PET-OMat-S (machine-learned potential) predicts that Mg5S3Se2 in R3m has a lowest optical-branch frequency at the BZ center (negative for an imaginary mode) of 36.72 1/cm.
GGA-PBE predicts that Zn3MgO4 in I-42m (-1.5% biaxial strain in the (100) plane) has a lowest optical-branch frequency at the BZ center (negative for an imaginary mode) of 136.5 1/cm.
GGA-PBEsol predicts that AlGaAu in F-43m has a lowest optical-branch frequency at the BZ center (negative for an imaginary mode) of 160.3 1/cm.
PET-OMat-S (machine-learned potential) gives WO3 in P4/nmm (+1.5% biaxial strain in the (001) plane, other dimensions held) (remark: doubtful: the result may have an error that comes from the set-up or the analysis) a lowest optical-branch frequency at the BZ center (negative for an imaginary mode) of -133.0 1/cm.
GGA-PBE predicts that cubic perovskite TiSrO3 has a lowest optical-branch frequency at the BZ center (negative for an imaginary mode) of -135.1 1/cm and a mean high-frequency relative permittivity of 6.355. Measurements on it find an electronic permittivity of 5.2 (perovskite).
PET-OMat-S (machine-learned potential) predicts that Au3Cu in Pm-3m has a lowest optical-branch frequency at the BZ center (negative for an imaginary mode) of 75.31 1/cm.
GFN1-xTB (tight binding) predicts that Ge3Si in P-4m2 (-1% uniaxial strain along [001]) has a lowest optical-branch frequency at the BZ center (negative for an imaginary mode) of 68.70 1/cm.
PET-OMAD-S (machine-learned potential) predicts that CdSnSbBi in R3m has a lowest optical-branch frequency at the BZ center (negative for an imaginary mode) of 21.96 1/cm.
Stillinger-Weber (force field) gives CdHgSe2 in P3m1 (+4.5% shear strain between [1-100] and [0001]) a lowest optical-branch frequency at the BZ center (negative for an imaginary mode) of 58.28 1/cm.
SevenNet-0 (machine-learned potential) gives FeAu3 in C2/m (remark: doubtful: it relaxed to a cell whose proportions differ from the given one's by over 8%) a lowest optical-branch frequency at the BZ center (negative for an imaginary mode) of 24.59 1/cm.
GGA-PBE predicts that AlSb (-1.6% uniaxial strain along [110]) has a lowest optical-branch frequency at the BZ center (negative for an imaginary mode) of 305.6 1/cm.
GFN1-xTB (tight binding) gives InN (+1.5% uniaxial strain along [0001]) a lowest optical-branch frequency at the BZ center (negative for an imaginary mode) of 68.54 1/cm.